Computed values

α-Ga$_2$O$_3$ (space group R$\bar{3}$c), Cr-on-Ga substitution
functional: HSE06
remark: less sure for a partly filled d or f shell; the host's gap may be too narrow; this method missed its lab check
(3+/2+) thermodynamic transition level above the valence band edge: 0.34 eV
(3+/2+) thermodynamic transition level below the conduction band edge: 4.29 eV
(2+/+) thermodynamic transition level above the valence band edge: 0.72 eV
(2+/+) thermodynamic transition level below the conduction band edge: 3.91 eV
(+/0) thermodynamic transition level above the valence band edge: 1.44 eV
(+/0) thermodynamic transition level below the conduction band edge: 3.19 eV

model SiOCH: methylated a-SiO$_2$, 2.8 Si-CH$_3$ nm⁻², 1.4 OH nm⁻², reaction O-H* + SiPh(OMe)3 → O-SiPh(OMe)2* + MeOH (SiPh(OMe)3 = trimethoxy(phenyl)silane), 10 Pa gas pressure, 1.45 nm² cell
functional: transition-state theory on rev-vdW-DF2//r²SCAN+rVV10
remark: not checked against measurements; one patch of a glass that a learned potential made; the slab may have a lower form
Arrhenius activation energy for product desorption into the gas phase at 250 °C: 0.29 eV
log10 of the desorption rate constant of the gaseous product in s⁻¹ at 250 °C: 12.6